Simulation summary

| formula | space group | case | method | remark | result |
|---|---|---|---|---|---|
| CoAl | Pm-3m | freestanding 1.2 nm thick membrane with (110) surface orientation, made, thickness: 6 atomic layers, top-side adsorbate: ordered Cl at 8.9 atoms/nm², temperature: 300 K, transport direction: [001] | r²SCAN on rescaled PBEsol geometries | not checked against measurements; the adsorbed atoms are so close that they probably repel and overlap | width-normalized ballistic conductance at ΔEF = -0.2 eV 11.1 G₀/nm; width-normalized ballistic conductance at ΔEF = -0.1 eV 10.3 G₀/nm; width-normalized ballistic conductance at ΔEF = +0.1 eV 7.68 G₀/nm; width-normalized ballistic conductance at ΔEF = +0.2 eV 7.91 G₀/nm |
| Ru | P6_3/mmc | freestanding 1.76 nm thick membrane with (11-20) surface orientation, made, 13 ML, T = 300 K, I ∥ [1-100] | PBEsol on rescaled r²SCAN geometries | not checked against measurements; functionals differ widely on its moments | width-normalized ballistic conductance at ΔEF = -0.2 eV 16.2 G₀/nm; width-normalized ballistic conductance at ΔEF = -0.1 eV 16.3 G₀/nm; width-normalized ballistic conductance at ΔEF = +0.1 eV 18.6 G₀/nm; width-normalized ballistic conductance at ΔEF = +0.2 eV 19.1 G₀/nm |
| Al3Sc | Pm-3m | freestanding 1.18 nm thick membrane with (111) surface orientation, made, thickness: 5 atomic layers, top-side adsorbate: ordered F at 3.5 atoms/nm², temperature: 300 K, transport direction: [10-1] | PBEsol on rescaled r²SCAN geometries | not checked against measurements | ballistic electrical conductance per unit transverse length 4.81 G₀/nm; ballistic conductance per unit cross-sectional area 0.317 ×10¹⁵ S/m²; specific ballistic conductance (G/A) divided by its bulk value 0.550; fraction of bulk conductivity at the same constant scattering time 0.228; ballistic conductance ratio G/G_clean (same crystallographic direction) 0.907 |
| Ir | Fm-3m | freestanding 1.16 nm thick membrane with (100) surface orientation, made, thickness: 6 atomic layers, top-side adsorbate: ordered N at 6.7 atoms/nm², temperature: 300 K, transport direction: [001] | PBEsol on rescaled r²SCAN geometries | not checked against measurements | width-normalized ballistic conductance at ΔEF = -0.2 eV 19.8 G₀/nm; width-normalized ballistic conductance at ΔEF = -0.1 eV 18.6 G₀/nm; width-normalized ballistic conductance at ΔEF = +0.1 eV 21.1 G₀/nm; width-normalized ballistic conductance at ΔEF = +0.2 eV 21.3 G₀/nm |
| MoP | P-6m2 | free-standing 0.8 nm thick (0001) film, 5 atomic layers, both faces Mo-terminated, with 5.5 Cl atoms/nm² adsorbed in an ordered layer on the top face, 300 K, current along [11-20] | PBEsol on rescaled r²SCAN geometries | not checked against measurements; the adsorbed atoms are so close that they probably repel and overlap | width-normalized ballistic conductance at ΔEF = -0.2 eV 8.22 G₀/nm; width-normalized ballistic conductance at ΔEF = -0.1 eV 8.22 G₀/nm; width-normalized ballistic conductance at ΔEF = +0.1 eV 5.83 G₀/nm; width-normalized ballistic conductance at ΔEF = +0.2 eV 5.66 G₀/nm |
| Os | P63/mmc | free-standing 3.09 nm thick (10-10) film, 26 atomic layers, both faces Os-terminated and cut 0.79 Å above the next layer, 300 K, current along [1-210] | r²SCAN | not checked against measurements; magnetic here, unlike the bulk, perhaps spuriously; functionals differ widely on its moments | width-normalized ballistic conductance at ΔEF = -0.2 eV 43.1 G₀/nm; width-normalized ballistic conductance at ΔEF = -0.1 eV 44.9 G₀/nm; width-normalized ballistic conductance at ΔEF = +0.1 eV 44.4 G₀/nm; width-normalized ballistic conductance at ΔEF = +0.2 eV 44.3 G₀/nm |
| Pd2Si | P-62m | freestanding 0.65 nm thick membrane with (11-20) surface orientation, made, 10 atomic layers thick, different top and bottom surfaces, top Pd-terminated and truncated 0.44 Å above the next Pd layer down, conduction along [0001] at 300 K | PBEsol on rescaled r²SCAN geometries | not checked against measurements | width-normalized ballistic conductance at ΔEF = -0.2 eV 5.20 G₀/nm; width-normalized ballistic conductance at ΔEF = -0.1 eV 5.23 G₀/nm; width-normalized ballistic conductance at ΔEF = +0.1 eV 4.21 G₀/nm; width-normalized ballistic conductance at ΔEF = +0.2 eV 3.85 G₀/nm |
| Rh | Fm-3m | free-standing 0.67 nm thick (110) film, 5 atomic layers, with 9.8 F atoms/nm² adsorbed in an ordered layer on the top face, 300 K, current along [001] | r²SCAN | not checked against measurements; magnetic here, unlike the bulk, perhaps spuriously; functionals differ widely on its moments | ballistic electrical conductance per unit transverse length 8.88 G₀/nm; ballistic conductance per unit cross-sectional area 1.02 ×10¹⁵ S/m²; specific ballistic conductance (G/A) divided by its bulk value 0.430; fraction of bulk conductivity at the same constant scattering time 0.184; relative contribution of the majority spin channel to the total ballistic conductance 60 %; ballistic conductance ratio G/G_clean (same crystallographic direction) 0.658 |
| TiSi | Pnma | freestanding 0.75 nm thick membrane with (001) surface orientation, made, 12 atomic planes, Si/Ti termination top and bottom, bulk-truncated distance to the next Si/Ti layer 1.13 Å, 300 K, I ∥ [100] | r²SCAN | not checked against measurements; very sensitive to the Fermi level | ballistic electrical conductance per unit transverse length 2.21 G₀/nm; ballistic conductance per unit cross-sectional area 0.228 ×10¹⁵ S/m²; specific ballistic conductance (G/A) divided by its bulk value 0.956; fraction of bulk conductivity at the same constant scattering time 0.460 |
| WSi2 | I4/mmm | freestanding 0.23 nm thick membrane with (110) surface orientation, made, thickness 1 ML, temperature 300 K, current direction [1-10] | RPBE on rescaled r²SCAN geometries | not checked against measurements | ballistic electrical conductance per unit transverse length 4.93 G₀/nm; ballistic conductance per unit cross-sectional area 1.66 ×10¹⁵ S/m²; specific ballistic conductance (G/A) divided by its bulk value 12.5; fraction of bulk conductivity at the same constant scattering time 16.2; relative contribution of the majority spin channel to the total ballistic conductance 40 % |
| Cu | Fm-3m | freestanding 0.76 nm thick membrane with (110) surface orientation, made, thickness: 6 atomic layers, top-side adsorbate: ordered F at 5.5 atoms/nm², temperature: 300 K, transport direction: [1-10] | RPBE on rescaled r²SCAN geometries | not checked against measurements | width-normalized ballistic conductance at ΔEF = -0.2 eV 7.62 G₀/nm; width-normalized ballistic conductance at ΔEF = -0.1 eV 7.80 G₀/nm; width-normalized ballistic conductance at ΔEF = +0.1 eV 8.93 G₀/nm; width-normalized ballistic conductance at ΔEF = +0.2 eV 8.21 G₀/nm |
| Mo | Im-3m | free-standing 2.9 nm thick (110) film, 13 atomic layers, with 7.1 H atoms/nm² adsorbed in an ordered layer on the top face, 300 K, current along [001] | r²SCAN | not checked against measurements | ballistic electrical conductance per unit transverse length 41.5 G₀/nm; ballistic conductance per unit cross-sectional area 1.11 ×10¹⁵ S/m²; specific ballistic conductance (G/A) divided by its bulk value 0.900; fraction of bulk conductivity at the same constant scattering time 0.748; ballistic conductance ratio G/G_clean (same crystallographic direction) 0.870 |